{"compound": "Ca3Ti2O7 (100) [Cmc21]/ZnSe (100) [F-43m] stack", "method": "r2SCAN+rVV10", "ideal work of separation (W_sep) [J/m^2]": 1.07, "smallest cross-interface atomic separation [Å]": 1.92, "dipole-induced potential shift at the interface [eV]": -2.15}